FeRh<sub>2</sub>Cu (space group P4/mmm, No. 123) by r2SCAN meta-GGA => EFG V<sub>zz</sub> (Fe) 0.45 ×10²¹ V/m², EFG asymmetry parameter η at the Fe site 0.00, EFG V<sub>zz</sub> (Rh) 2.67 ×10²¹ V/m², EFG asymmetry parameter η at the Rh site 0.00, EFG V<sub>zz</sub> (Cu) 1.72 ×10²¹ V/m², EFG asymmetry parameter η at the Cu site 0.00